Computed values

Task: estimate the PBEsol result for ordered RhAsTe0.75Se0.25 (space group R3).
Answer: conduction-band effective mass 0.39 m₀

Q: What does r2SCAN give for ordered PbS0.75Te0.25 (space group C2/m) (+0.75% uniaxial strain along [100])?
A: The conduction-band effective mass is 0.17 m₀.

Task: estimate the HSE06 result for alpha-zinc pyrovanadate (space group C2/c) (remark: doubtful).
Answer: conduction-band effective mass 2.60 m₀

Task: estimate the PBEsol result for LaAuO2 (space group Pnnm) (+1.5% biaxial strain in the (010) plane, other dimensions held).
Answer: conduction-band effective mass 0.41 m₀